Calculated properties

[DFT (r2SCAN)] TiMnO₃-II, at 2 GPa: magnetic moment = 0.00 Bohr magnetons per atom
[DFT (LDA)] Hg2SeTe (R-3m): electronic DOS in a window of about ±0.2 eV centered on the Fermi energy = 0.549 states/eV per atom, Fermi-surface average of vF = 6.983 10⁵ m/s
[DFT (PBE)] Ge7Si3 (R3m): reciprocal of the direction-averaged inverse hole effective mass = 0.069 m0
[PET-OMat-S (machine-learned potential)] Ni₃Pt₃CoMn (P4̄m2, no. 115): ΔEf = -0.17 eV per atom
[DFT (PBEsol)] Zr₂PbBaO₆ (Amm2, no. 38), -1% biaxial strain in the (100) plane (remark: doubtful): reciprocal of the direction-averaged inverse hole effective mass = 1.407 m0
[DFT (PBEsol)] InBN₂ (P3m1, no. 156) (remark: doubtful: the cell is unstable against strain in DFT): elastic stiffness c11 = 33.04 GPa, elastic stiffness c12 = 328.3 GPa, elastic stiffness c13 = 110.5 GPa, elastic stiffness c33 = 564.9 GPa, elastic stiffness c44 = 49.34 GPa
[DFT (PBE)] Co₄RuSi₁₀ (C2/m, no. 12), at 8 GPa: electronic DOS in a window of about ±0.4 eV centered on the Fermi energy = 0.298 states/eV per atom
[DFT (PBEsol)] β-Si3N4 (P63/m), at 4 GPa, started as P63/m: mass per unit volume = 3.227 g cm⁻³, average nearest-neighbor distance = 1.728 Å, shortest interatomic distance involving Si = 1.725 Å [observed: Si3N4 (β, P63/m) at ambient pressure: density 3.2 g/cm³ (whisker)]
[Stillinger-Weber (force field)] ordered Hg₀.₈Zn₀.₂Te (I4̄m2, no. 119), +1.5% biaxial strain in the (110) plane: average volume per atom = 32.9 A^3/atom
[LAK] PtNi3GeSi3 (Pm) (remark: doubtful: it includes the strain energy of another functional's geometry): ΔEf = -0.31 eV per atom
[MACE-MPA-0 (machine-learned potential)] V₃ZrN₄ (Pm3̄m, no. 221), on the lattice of Hf3ZrN4: isotropic aggregate VP = 5.388 km s⁻¹, polycrystalline transverse sound velocity = 2.876 km s⁻¹, Debye temperature (elastic) = 420.2 K
[DFT (r2SCAN)] TlInTeSe (Ima2, no. 46): mass per unit volume = 6.903 g cm⁻³, average nearest-neighbor distance = 2.905 Å, cell length a = 7.070 Å, cell length b = 8.472 Å, c lattice constant = 8.446 Å, mean bond length between the Tl site and its 4 nearest neighbours = 3.550 Å
[DFT (LDA)] ordered CdS₀.₄Se₀.₄Te₀.₂ (I4̄m2, no. 119): calculated lowest direct bandgap = 0.264 eV
[RPBE] VTaSe₅ (I4mm, no. 107): calculated band gap Eg = 0.00 eV
[DFT (LDA)] CuCl2 (P4/mmm): Fermi-surface average of vF = 4.164 10⁵ m/s
[DFT (r2SCAN)] Cr₆Sr₂BaO₁₂ (P6̄, no. 174): calculated gap between occupied and unoccupied bands at the sampled k-points (may overestimate the band gap, reported as 0 below 0.1 eV) = 1.27 eV